Simulation summary

According to PBEsol, wurtzite AlN with Mg on 16.7% of the cation sites and Zr on 16.7% of the cation sites ((0001) film at +2% biaxial strain, one quasi-random Al32Mg8Zr8N48 cell, lowest unconstrained path found for polarization reversal in 48 formula units) (remark: not checked against measurements) has a polarization switching barrier of 49.1 meV per formula unit.
According to r2SCAN+rVV10, wurtzite GaN with Li on 4.17% of the cation sites and Si on 8.33% of the cation sites (stress-free, one quasi-random Ga42Si4Li2N48 cell, uniform polarization reversal through the layered hexagonal structure) (remark: not checked against measurements) has a polarization switching barrier of 468.3 meV per formula unit, a reaction energy of polarization switching, E_final − E_initial, without dopant rearrangement of -2.3 meV per formula unit and a spontaneous polarization P_s (half the switched charge along c) of 135.6 μC/cm2.